DFT results

tetragonal NiCuCo$_{2}$Zr$_{8}$ (P422) / PET-OMat-S (machine-learned potential) / elastic constant C44: 27.61 GPa / Poisson's ratio (Hill average): 0.420 / longitudinal speed of sound in a polycrystal: 4.200 km/s / transverse speed of sound in a polycrystal: 1.562 km/s / elastic Debye temperature: 199.4 K
tetragonal YSrSi$_{4}$ (I$\bar{4}$m2) / PET-OMat-S (machine-learned potential) / elastic constant C44: 26.40 GPa / Poisson's ratio (Hill average): 0.322 / longitudinal speed of sound in a polycrystal: 5.195 km/s / transverse speed of sound in a polycrystal: 2.660 km/s / elastic Debye temperature: 321.2 K
rhombohedral SnZn$_{2}$SiO$_{6}$ (R3) / SevenNet-0+D3(BJ) (machine-learned potential) / elastic constant C44: 19.33 GPa / Poisson's ratio (Hill average): 0.386 / longitudinal speed of sound in a polycrystal: 6.067 km/s / transverse speed of sound in a polycrystal: 2.615 km/s / elastic Debye temperature: 403.3 K
tetragonal Ga$_{4}$InP$_{2}$Sb$_{3}$ (I$\bar{4}$m2) / MACE-MPA-0 (machine-learned potential) / elastic constant C44: 40.98 GPa / Poisson's ratio (Hill average): 0.285 / Vickers hardness (empirical estimate): 4.305 GPa / longitudinal speed of sound in a polycrystal: 4.350 km/s / transverse speed of sound in a polycrystal: 2.387 km/s / elastic Debye temperature: 263.3 K
tetragonal AlGaBaSe$_{4}$ (P4/nbm) / PET-OMat-S (machine-learned potential) / elastic constant C44: 12.72 GPa / highest zone-centre vibration of the computed cell: 379.8 cm⁻¹ / Poisson's ratio (Hill average): 0.274 / longitudinal speed of sound in a polycrystal: 3.208 km/s / transverse speed of sound in a polycrystal: 1.789 km/s / elastic Debye temperature: 190.3 K
tetragonal AlZn$_{2}$Rh$_{4}$Hf (P4/mmm) / PET-MAD-S 1.6 (machine-learned potential) / elastic constant C44: 103.8 GPa / Poisson's ratio (Hill average): 0.289 / longitudinal speed of sound in a polycrystal: 5.257 km/s / transverse speed of sound in a polycrystal: 2.863 km/s / elastic Debye temperature: 392.0 K
tetragonal MoNb$_{7}$Ti$_{4}$ (I4/mmm) / SevenNet-l3i5 (machine-learned potential) / elastic constant C44: 10.38 GPa / Poisson's ratio (Hill average): 0.451 / longitudinal speed of sound in a polycrystal: 4.783 km/s / transverse speed of sound in a polycrystal: 1.431 km/s / elastic Debye temperature: 186.7 K
rhombohedral ZnCd$_{2}$MgTe$_{4}$ (R3m) / MACE-MPA-0 (machine-learned potential) / elastic constant C44: 11.08 GPa / Poisson's ratio (Hill average): 0.335 / longitudinal speed of sound in a polycrystal: 3.280 km/s / transverse speed of sound in a polycrystal: 1.633 km/s / elastic Debye temperature: 167.6 K
trigonal Ca$_{4}$B$_{2}$O$_{6}$BrCl (P3m1) / MACE-MPA-0+D3(BJ) (machine-learned potential) / elastic constant C44: 10.51 GPa / Poisson's ratio (Hill average): 0.335 / longitudinal speed of sound in a polycrystal: 5.499 km/s / transverse speed of sound in a polycrystal: 2.739 km/s / elastic Debye temperature: 368.0 K
tetragonal MgPb$_{3}$Se$_{4}$ (P4/mmm) / GGA-PBEsol / elastic constant C44: 17.03 GPa / Poisson's ratio (Hill average): 0.270 / longitudinal speed of sound in a polycrystal: 3.535 km/s / transverse speed of sound in a polycrystal: 1.984 km/s / elastic Debye temperature: 219.8 K
rhombohedral MnFe$_{3}$Ta$_{2}$ (R$\bar{3}$m) / MACE-MPA-0 (machine-learned potential) / elastic constant C44: 49.48 GPa / Poisson's ratio (Hill average): 0.368 / longitudinal speed of sound in a polycrystal: 4.791 km/s / transverse speed of sound in a polycrystal: 2.192 km/s / elastic Debye temperature: 312.4 K
tetragonal YSc$_{4}$N$_{5}$ (I4/m) / PET-OMAD-S (machine-learned potential) / elastic constant C44: 146.7 GPa / Poisson's ratio (Hill average): 0.191 / longitudinal speed of sound in a polycrystal: 9.024 km/s / transverse speed of sound in a polycrystal: 5.578 km/s / elastic Debye temperature: 804.5 K